DFT results

NbRuCoPt [Pmmm], +1.5% biaxial strain in the (001) plane by DFT-r2SCAN -> computed bandgap 0.0 eV
monoclinic Zr6CN5 [C2/m] by DFT (LDA) -> near-Fermi-level density of states (DOS, window half-width ≈ 0.4 eV) 0.291 states/eV per atom
monoclinic Mn2As2O7 [C2/m], AFM stacking of FM (001) layers by DFT-PBEsol -> net magnetization 0.0 Bohr magnetons per atom
Ca2MgO2I2 [C2/m] by DFT-PBEsol (remark: without LO-TO splitting) -> ω_max(Γ) 617 1/cm